Calculated properties

MgCd2Te3 (Cc), Pb on the Cd site (site 2 of 2), sublattice concentration 1/12 by r2SCAN+rVV10+SOC (remark: doubtful: it includes the strain energy of another functional's geometry) → substitution energy E_sub 1.04 eV
BaNb4O6 (P4/mmm), Pb on the Nb site (5-fold site), sublattice concentration 1/16 by DFT (LDA) (remark: doubtful: it includes the strain energy of another functional's geometry) → substitution energy E_sub 5.35 eV
Ca2MgPt4Al3 (P-4m2), Cd substituting for Mg, 1 in 4 by hybrid DFT (HSE06) → substitution energy E_sub 0.76 eV
Ba2NbIrO6 (Fm-3m), La on the Ba site, sublattice concentration 1/6 by OFR2 (remark: doubtful: it includes the strain energy of another functional's geometry) → substitution energy E_sub 0.28 eV